Crystal	Symmetry	Case	Functional	Remark	Result
(110) CaYIr surface	F$\bar{4}$3m	21.4 Å film	DFT-PBEsol	-	surface energy 0.99 J/m2
TiPd$_{12}$Sn$_3$	P4/mmm	neutral point defect Pd$_{\mathrm{Sn}}$ (site 2 of 2), 32-atom cell	TM	-	density of states within about 0.4 eV of the Fermi level 0.597 states/eV per atom
zinc-blende cadmium sulfide	F$\bar{4}$3m	point defect Si$_{\mathrm{S}}$, 1 in 16	SevenNet-l3i5 (machine-learned potential)	-	substitution energy 3.20 eV
Li$_2$IrBr$_5$Cl	P1	-	DFT (LDA)	doubtful: it includes the strain energy of another functional's geometry	energy of mixing from Li2IrCl6 and Li2IrBr6 in the R-3 structure 0.317 meV/atom
Sc$_4$Rh$_2$PdZn	R$\bar{3}$m	point defect Ta$_{\mathrm{Sc}}$ (next to 1 Pd, 4 Rh and 3 Zn), 1 in 16	r2SCAN+SOC	doubtful: it includes the strain energy of another functional's geometry	substitution energy 1.35 eV
(110) NiTaO$_4$ surface	I4$_1$md	11.6 Å film	DFT-r2SCAN	-	largest spin moment on one atom 1.057 μB
(100) YAu surface	Cmcm	9.2 Å film	DFT-r2SCAN	-	work function 3.18 eV
AgRhSnS4	Imma	neutral S-on-Rh antisite, 28-atom cell, from the pure elements	rSCAN	doubtful: it includes the strain energy of another functional's geometry	defect formation energy 4.30 eV
Au2BrI	Cmme	neutral I interstitial, 32-atom cell, from the pure elements	r2SCAN+D3(BJ)	-	defect formation energy 1.25 eV
TiMo$_2$TaSi$_4$	Pmm2	point defect W$_{\mathrm{Mo}}$ (next to 2 Mo, 6 Si and 4 Ta), 1 in 8	DFT-PBEsol	-	density of states within about 0.4 eV of the Fermi level 0.484 states/eV per atom
Ti$_3$Si$_5$C$_8$	R3m	-	DFT-PBEsol	-	energy of formation -0.15 eV/atom
(100) Pb$_5$SSe$_2$Te$_2$ surface	Imm2	8.8 Å film	SG4	-	ionization energy 4.36 eV